Simulation summary

At the ωB97X-D3(BJ) level, gaseous MnBr(CO)5⁻ (doublet, anion of: bromopentacarbonylmanganese) shows a Mn-Br distance of 3.015 Å, a shortest Mn-C distance (center to ligand) of 1.793 Å, a longest Mn-C distance (center to ligand) of 1.851 Å, a smallest Br-Mn-C angle of 81 degrees, a largest Br-Mn-C angle of 179 degrees and a smallest C-Mn-C angle of 89 degrees.